Calculated properties

As2Te2S (R-3m), start: r²SCAN
functional: GW (G0W0 from r2SCAN)
calculated band-gap energy: 0.94 eV